DFT results

Calculations on the initial uptake of bis(ethylcyclopentadienyl)ruthenium after the inhibitor butylphosphonic acid (100 Pa; a full layer wherever it stays) on Cu2O(100) with 5.6 bridging OH per nm² (a model of copper's native oxide) versus methylated amorphous SiO2 (a model of SiOCH), with 2.8 Si-CH3 and 1.4 OH per nm² (precursor at 10 Pa) with transition-state theory on rev-vdW-DF2//r2SCAN+rVV10 (no better than guessing on published processes) (remark: this method missed its lab check on sticking probabilities; first steps on ideal surfaces, not a film's selectivity; one patch of a glass that a learned potential made; the slab may have a lower form; this approach missed its lab check on selectivity; uptake on oxidised Cu is rough) yield a base-10 logarithm of the oxidized-Cu-to-SiOCH uptake rate ratio at 150 °C of -80.5, a base-10 logarithm of the oxidized-Cu-to-SiOCH uptake rate ratio at 250 °C of -65.2 and a base-10 logarithm of the oxidized-Cu-to-SiOCH uptake rate ratio at 350 °C of -54.6.